{"formula": "BSiPN4", "sg": "#146", "xc": "HSE", "unit-cell parameter a [Å]": 4.572, "lattice parameter c [Å]": 13.55, "calculated density [g cm⁻³]": 2.557, "mean distance to the closest neighbouring atom [Å]": 1.492}